Computed values

Formula & Symmetry & Method & Result \\
\hline
MgMnV2O6 & Cm, monoclinic & r2SCAN+U & electron m* (∥ b) 9.7 m_e; electron m* at 16° relative to [101] 41 m_e \\
AgMg2GaS4 & I-42m, tetragonal & DFT-r2SCAN & ab-plane effective electron mass 0.25 m_e; me*[001] 0.27 m_e \\
NaInTeS & Cc, monoclinic & r2SCAN+rVV10 & mn* at 2° to the bc-plane normal 0.28 m_e; effective mass of electrons in the plane perpendicular to that direction 0.25 m_e \\
C16H10BrNO3 & P-1, triclinic & r2SCAN+rVV10 & effective electron mass at 3° to the a direction 1.0 m_e; conduction-band effective mass 16° off the ac-plane normal 7.0 m_e; effective mass mn* for electrons 19° away from the c axis 11 m_e \\
Cs2LaPrS4 & P2/m & r2SCAN+rVV10 & electron m* (∥ b) 0.54 m_e; effective electron mass at 10° to the a direction 0.55 m_e; me* at 10° from the ab-plane normal 0.64 m_e \\
HgCo(CO3)2 & R-3, rhombohedral & r2SCAN+U & ab-plane effective electron mass 0.64 m_e; me*[001] 5.3 m_e \\
Rb2NaMoOF5 & Fmm2, orthorhombic & r2SCAN+U & me*[001] 7.8 m_e; electron effective mass along [100] 8.7 m_e \\
C16H12CoO6 & P2_1/c, monoclinic & r2SCAN+rVV10 & electron m* at 3° relative to [101] 1.0 m_e; electron m* (∥ b) 3.7 m_e; electron m* at 21° relative to [10−1] 16 m_e \\
ordered CaSn0.5Ge0.5Se2 & P2/m, monoclinic & r2SCAN+rVV10 & electron m* (∥ b) 0.20 m_e; electron effective mass along [100] 0.22 m_e; electron effective mass perpendicular to the ab plane 0.86 m_e \\
Ra2TiTaO6 & I4/mmm, tetragonal & r2SCAN+U & ab-plane effective electron mass 1.0 m_e; me*[001] 0.46 m_e \\
Na2TlSnBr6 & R3, rhombohedral & r2SCAN+rVV10 & ab-plane effective electron mass 7.3 m_e; me*[001] 12 m_e \\
BaSnOS & Pbcm, orthorhombic & r2SCAN+rVV10 & electron m* (∥ b) 0.88 m_e; me*[001] 1.0 m_e; electron effective mass along [100] 4.6 m_e \\